First-principles data

amorphous SiO2 with 4.1 Si-CH3 per nm², etch step (*O)3Si(CH3) + H2O(g) → (*O)2Si(CH3)(OH) + *OH (H2O breaking the Si-O back bond), at the Si that starts bonded to O at 1.61, O at 1.64, O at 1.66 and C at 1.84 Å, whose 1.66 Å bond breaks, 1.45 nm² cell by r2SCAN+rVV10 (remark: this method missed its lab check on barriers; may include the release of crowding strain; one patch of a glass that a learned potential made; one site of one small amorphous model) -> E_act (adsorbed reactants → TS) 1.55 eV, saddle-point energy relative to the separated-reactant asymptote 1.14 eV, energy barrier for the reverse reaction 2.25 eV
Si(111), with one H on each top Si atom, etch step Cl2(g) → Cl (on a further Si) + Cl (on its neighbour Si), with the surface's Si-Si and Si-Si and Si-H parted (the first reaction of Cl2 near the Si-Si back bond of (*Si)3SiH), 1.15 nm² cell by r2SCAN+rVV10 (remark: this method missed its lab check on barriers; another bond may react more easily) -> E(TS) − E(adsorbed state) 0.56 eV, saddle-point energy relative to the separated reactants 0.33 eV, energy barrier for the back reaction 1.37 eV, effective barrier, defined as the largest rise from any state to a later state 0.56 eV
HfO2 glass, reaction Hf-O + H2 → Hf-H + H-O of one molecule with one Hf-O bond, one site picked for a low-lying product, d(Hf–O) = 1.91 Å, ∠Hf–O–Hf = 140°, attacked Hf bound to 6 O, leaving O to 2 Hf by r2SCAN+rVV10 (remark: barely checked against measurements; a learned potential made the glass; other bonds change too; probably about 0.2 eV too low, to judge by coupled cluster on molecules; the search is unsure in glasses with a metal; includes the molecule's move from another atom, where it may react more easily; the attacked bond doesn't fully break) -> activation energy E_a from the lowest-energy pre-reaction state at the bond 0.86 eV
H-terminated Si0.5Ge0.5(100)-(2×1) with one H per dimer atom, etch step (*Si)SiF3 + HF(g) + H2O(g) → *SiH + H2O(g) + SiF4(g) (HF breaking the last Si-Si back bond, with H2O as the proton's relay; once the site has reacted with 2 HF), Si center with initial d(Si–F) = 1.58, 1.59, 1.59 Å and d(Si–Si) = 2.33 Å, breaking the 2.33 Å bond, cell area 1.22 nm² by HSE06-D3(BJ)//r2SCAN+rVV10 (remark: r2SCAN+rVV10 missed its lab check on barriers; a higher saddle may lie on the way; one random arrangement of the alloy; the saddle covers only a later part of the step) -> E_act (adsorbed reactants → TS) 1.57 eV, saddle-point energy relative to the separated-reactant asymptote 0.87 eV
amorphous Si3N4 with 4.3 NH2 and 4.3 NH per nm², reaction [C5H7O2]* + Hf(OiPr)4 → OiPr* + [C5H7O2]Hf(OiPr)3 (Hf(OiPr)4 = tetraisopropoxohafnium) at a full inhibitor layer of acetylacetone (enol) (bound by Hacac + NH2* → C5H7O2* + NH3; 3.4 per nm²), 1.16 nm² cell by r2SCAN+rVV10 (remark: not checked against measurements; crowded by its periodic images; from a constrained structure, not a true saddle; its edge-sharing tetrahedra may be unusually reactive; one patch of a glass that a learned potential made; the slab has a lower form) -> surface reaction barrier starting from the adsorbed state 5.57 eV
clean GaN(11-20), reaction Mg(C5H5)2(g) → MgC5H5* + C5H5* (dissociative adsorption; MgC5H5 goes to the Ga atom and C5H5 to the N atom) at two top atoms that surface each other across a trough (bare Ga and bare N), 1.14 nm² cell by rev-vdW-DF2//r2SCAN+rVV10 (remark: r2SCAN+rVV10 missed its lab check on barriers; a higher saddle may lie on the way; a lower path may exist; crowded by its periodic images; one fragment hasn't reached its own site; the saddle covers only a later part of the step) -> barrier height referenced to the adsorbed state 2.64 eV, ΔE_TS with reactants at infinite separation as reference 1.03 eV, activation energy for the back reaction 1.53 eV, energetic span of the reaction path (largest rise from any state to a later one) 2.64 eV
otherwise hydrogen-covered AlN(0001) surface, reaction Mg(C5H5)2(g) + NH2* → NH(MgC5H5)* + C5H6(g) (exchange with a surface group; the two bonds swap partners) at a surface Al atom, H coverage of 3/4 monolayer, adjacent Al-H group, surface supercell of 1.00 nm² by ωB97M-V//r2SCAN+rVV10 (remark: not checked against measurements; the surface rearranged as it relaxed) -> reaction barrier starting from an intermediate, E_act 1.94 eV, ΔE_TS with reactants at infinite separation as reference 0.26 eV, reverse barrier height with respect to an intermediate 1.58 eV
hydroxyl-covered α-Al2O3(0001) surface bearing 15.3 bridging OH groups nm⁻², reaction O-H* + SiHCl3 → O-SiHCl2* + HCl (first ligand exchange), 1.37 nm² surface cell by rev-vdW-DF2//r2SCAN+rVV10 (remark: r2SCAN+rVV10 missed its lab check on barriers) -> barrier height referenced to the adsorbed state 0.52 eV, ΔE_TS with reactants at infinite separation as reference 0.12 eV, overall kinetic barrier for reaction and desorption (largest cumulative climb between any state and a later one) 0.63 eV
borosilicate glass (Si30B8O72 model, Si:B = 15:4), reaction B-O + H2O → B-OH + H-O of one molecule with one B-O bond, one representative bond, r = 1.37 Å, attacked atom B (neighbors O ×3), leaving atom O (neighbors B ×1, Si ×1, bond angle 130°) by rev-vdW-DF2 on r2SCAN+rVV10 geometries (remark: barely checked against measurements; the glass is a bond-switching model; other bonds change too; probably about 0.2 eV too low, to judge by coupled cluster on molecules) -> activation energy E_a from the lowest-energy pre-reaction state at the bond 1.36 eV